DFT results

When Zn substituting for Cu in La3CuGeS7 (P63) (1 in 4) is calculated with r2SCAN meta-GGA, the lattice constant a is 10.40 Å, the lattice constant c is 5.898 Å, the mean distance from the doped site to its 3 nearest neighbours is 2.271 Å and the change in volume per atom is 0.321 %.
When LaPtI (P-3m1) is calculated with r²SCAN+D3(BJ), the hole mass (harmonic mean over directions) is 0.679 m_e.
When P replacing C in AlZnNb4C2 (P-6m2) (1 out of 8) is calculated with SevenNet-0 (machine-learned potential), the substitution energy is 0.72 eV.
When the (11-20) surface of Pt3Cu (R-3m) (6.8 Å film) is calculated with HSE06 hybrid DFT, the computed band gap is 0.00 eV.
When the (11-20) surface of Cu3Al4 (R-3m) (7.0 Å film) is calculated with HSE06 hybrid DFT, the work function is 4.39 eV.
We ran r2SCAN meta-GGA on the Al3V5(100) surface (I4/mmm) (7.3 Å thick film) and found that its work function is 4.50 eV.
When the Na3Sr2CaSb2Bi(010) surface (Amm2) (13.9 Å thick film) is calculated with AM05 (remark: doubtful: it includes the strain energy of another functional's geometry), the surface energy is 0.68 J/m².
When the Al5Co4Ru(101) surface (P4/mmm) (11.2 Å thick film) is calculated with r2SCAN meta-GGA (remark: doubtful), the mean distance to the nearest neighbour is 2.438 Å, the distance between the film's outermost nuclei is 10.58 Å and the shortest distance between two atoms is 2.366 Å.